{"formula": "monoclinic Pd1 Sc2 Si2", "sg": "#12", "case": "+2.4% strain along the [001] axis, no transverse cell relaxation", "xc": "DFT (PBEsol)", "remark": "doubtful: the average over energy may be far from the value at the Fermi level itself, and can even change the other way", "mean density of states in a window of roughly ±0.2 eV centred on E_F [states/eV per atom]": 0.727}
{"formula": "tetragonal Au2 Bi1 Sr2", "sg": "#127", "xc": "r2SCAN meta-GGA", "mean density of states in a window of roughly ±0.2 eV centred on E_F [states/eV per atom]": 0.486, "energy per atom referenced to the Cmmm structure [meV per atom]": 71.12}
{"formula": "tetragonal Al4 Co5 Ta1", "sg": "#123", "xc": "rSCAN", "mean density of states in a window of roughly ±0.2 eV centred on E_F [states/eV per atom]": 0.354}
{"formula": "orthorhombic Fe1 Ge4 Nb3 Y2", "sg": "#21", "xc": "r2SCAN meta-GGA", "mean density of states in a window of roughly ±0.2 eV centred on E_F [states/eV per atom]": 0.386, "spin polarization near E_F [%]": 32.19, "max. atomic spin moment m_s [μ_B]": 2.830}